First-principles data

Calculations on Cu_5/(2×1)-O/Mo(110) (θ_O = 0.5 ML, O at 3-fold hollow sites) (before reaction with the surface) with RPBE (remark: the same calculation in r2SCAN+rVV10 missed its lab check; a larger cell may hold a lower, longer shape) yield an energy of the heaped or upright form less the flat-lying form of -0.02 eV.
With r2SCAN-D4//ωB97X-D3(BJ), we obtain for gas-phase negative ion formation via e⁻ + OsO₃F₂ → OsO₃F + F⁻ (remark: not checked against measurements) a thermochemical threshold energy at 0 K of 0.10 eV.